Calculated properties

[PBE0-D3(BJ)//ωB97X-D3(BJ)] gas-phase dissociation AlMe2(OMe) → AlMe(OMe) + CH3 (remark: not checked against measurements): D_0 = 3.37 eV
[r2SCAN+rVV10] one Cu atom adsorbed on 6% biaxially tensile-strained free-standing pristine graphene, adsorption geometry, 72-atom sheet under periodic boundary conditions: vacuum level on the atom's side minus Fermi level = 4.44 eV
[r2SCAN+rVV10] amorphous silicon oxycarbide with 9% C and no H (modelled as Si42C10O64), reaction Si-O + H2 → Si-H + H-O of one molecule with one Si-O bond, at one 1.68 Å bond picked for a low product, with the attacked Si bonded to 3 O and 1 C, and the leaving O to 2 Si at an angle of 125° to the bond, at the transition state (remark: the glass is a bond-switching model): imaginary normal-mode frequency with the remainder of the glass matrix immobilized = 1035 cm⁻¹, Si–O distance for the scissile bond (attacked to departing atom) = 1.98 Å, distance between the attacked Si and the attacking H of the molecule = 1.70 Å, distance between the attacking H of the molecule and the transferred H = 0.96 Å, r(leaving O···transferred H) = 1.27 Å
[rev-vdW-DF2] the sublimation Ga2(C7H13N2)2(Me)4(s) → Ga2(C7H13N2)2(Me)4(g) (C7H13N2 has SMILES CC(C)[N-]C1=NCCC1), molecular crystal, space group P21/c, 2 formula units per primitive cell, hypothetical packing copied from the Al analogue (remark: this method missed its lab check on differences between like compounds): change in zero-point vibrational energy (ZPVE) upon sublimation = -4.7 kJ/mol